{"compound": "monoclinic BiSbTe₃", "space_group": "P2/m, No. 10", "system": "vanadium substituting for antimony, atomically ordered alloy", "method": "r2SCAN+rVV10", "shortest V–Te separation, defect charge 0 [Å]": 2.81, "V off-site displacement, q = 0 [Å]": 0.16, "shortest V–Te separation, defect charge -1 [Å]": 2.85, "V off-site displacement, q = -1 [Å]": 0.18}